hafnium in I-43d by r2SCAN meta-GGA → calculated energy gap 0.0 eV; vs experimental value: Hf (phase not stated): band gap = 0 eV (a metal, no gap)
RbIn31 in I4/mmm, (101) surface by r2SCAN meta-GGA → surface energy 0.3 J m⁻²